Be2 Li1 Na1 P2 (P-3m1, no. 164) by TASK (remark: doubtful) => electron band mass 0.48 mₑ
Ba2AlNbO6 (Fm-3m) by WC (remark: doubtful) => electron band mass 0.99 mₑ
Al1 Na1 O6 Pb2 (R3, no. 146) by r2SCAN => electron band mass 0.28 mₑ
Al3 In5 P8 (Cm, no. 8) by r2SCAN (remark: doubtful) => electron band mass 0.14 mₑ
Be1 S2 Zn1 (P-4m2, no. 115) by LAK => electron band mass 0.44 mₑ
Ag1 C1 N1 (P6mm, no. 183) by optB88-vdW (remark: doubtful: it relaxed to a cell whose proportions differ from the given one's by over 8%) => electron band mass 0.40 mₑ
Li2 Na1 O9 Ta3 (P-3m1, no. 164) by PBEsol => electron band mass 0.42 mₑ
Pb1 S2 Zn1 (R-3m, no. 166) by TASK => electron band mass 0.23 mₑ
Se3 Te1 Zn4 (Cm, no. 8) by r2SCAN => electron band mass 0.13 mₑ
Ag1 Al1 O2 S2 Zn2 (Fmm2, no. 42) by r2SCAN+D4 => electron band mass 0.24 mₑ
La1 Lu1 O7 Si2 (C2, no. 5) by PBEsol => electron band mass 0.52 mₑ
Al1 Ba2 In1 O5 (Fmm2, no. 42) by PBEsol => electron band mass 0.43 mₑ
Au1 In1 S2 (P-4m2, no. 115) by HSE06 => electron band mass 0.06 mₑ
ZnP2 (Pna21) by r2SCAN+rVV10 => electron band mass 0.48 mₑ
Pb5SSeTe3 (R3m) by MS1 => electron band mass 0.14 mₑ
C2 Cd1 Ni1 O6 (R-3, no. 148) by TASK (remark: doubtful) => electron band mass 9.11 mₑ
Na4CsI5 (Immm) by PBEsol => electron band mass 0.29 mₑ
Ag1 In1 Se4 Zn2 (I-42m, no. 121) by r2SCAN+rVV10 => electron band mass 0.10 mₑ
Ca3 Se2 Te1 (P-3m1, no. 164) by SCAN => electron band mass 0.39 mₑ
Be2 Se1 Te3 Zn2 (Pm, no. 6) by MN12-L => electron band mass 0.35 mₑ
Be2 Cd1 S4 Zn1 (P3m1, no. 156) by GAM => electron band mass 0.34 mₑ
Ba2 In2 O5 (P4/mmm, no. 123) by mBJ => electron band mass 0.32 mₑ
Hf2 S3 Se5 Zr2 (P3m1, no. 156) by HSE06+D3(BJ) => electron band mass 0.47 mₑ
Br2 Cs5 F2 H1 (C2/m, no. 12) by r2SCAN => electron band mass 0.76 mₑ